Calculated properties

LDA gives beta-quartz SiO₂ (+4.5% uniaxial strain along [1-100]) (remark: doubtful) a hole eff. mass (directional harmonic avg.) of 2.555 m₀.
SCAN gives Zn₃InAlO₆ in R3m a hole eff. mass (directional harmonic avg.) of 0.932 m₀.
PBE+D3(BJ) predicts that Ba₂PbSnF₈ in P4mm has a hole eff. mass (directional harmonic avg.) of 1.960 m₀.
optB88-vdW gives LaYAl₂O₆ in P3̄m1 a hole eff. mass (directional harmonic avg.) of 1.681 m₀.
GFN1-xTB (tight binding) predicts that AlB₃N₄ in Amm2 (at 0.5 GPa) (remark: doubtful: it relaxed to a cell whose proportions differ from the given one's by over 8%) has a hole eff. mass (directional harmonic avg.) of 1.435 m₀.
PBE predicts that Pb₅STe₄ in I4/mmm (at 1 GPa) has a hole eff. mass (directional harmonic avg.) of 0.132 m₀.
SCAN predicts that In2Si2O7 in C2/m (remark: doubtful) has a hole eff. mass (directional harmonic avg.) of 2.238 m₀.
PBEsol gives NaLi₅P₂ in P3m1 (remark: doubtful) a hole eff. mass (directional harmonic avg.) of 0.610 m₀.
PBE+D3(BJ) gives Sn₄S₅Se₃ in Cm (+1.5% uniaxial strain along [010]) a hole eff. mass (directional harmonic avg.) of 0.750 m₀, an elastic strain energy of 1.605 meV per atom and a uniaxial tensile stress (negative in compression) of 1.456 GPa.
PBE gives InGa₂N₃ in I4̄m2 a hole eff. mass (directional harmonic avg.) of 0.169 m₀.
PBEsol predicts that Na3H6TaO7 in R3 (+1.6% biaxial strain in the (0001) plane) (remark: doubtful) has a hole eff. mass (directional harmonic avg.) of 5.066 m₀.
PBEsol predicts that FeHf₂NbO₈ in Cmm2 (remark: doubtful) has a hole eff. mass (directional harmonic avg.) of 1.862 m₀.
r²SCAN predicts that ZrHf₂SiO₈ in Pm has a hole eff. mass (directional harmonic avg.) of 2.036 m₀.
PBEsol gives Mg6TeS2Se3 in C2 (remark: doubtful) a hole eff. mass (directional harmonic avg.) of 0.855 m₀.
PBE predicts that Na₂Si₂O₅ in Ccc2 (-0.5% biaxial strain in the (001) plane) (remark: doubtful) has a hole eff. mass (directional harmonic avg.) of 4.004 m₀.
LDA predicts that Ba₂ScGaO₄F₂ in I4/mmm (remark: doubtful) has a hole eff. mass (directional harmonic avg.) of 1.091 m₀.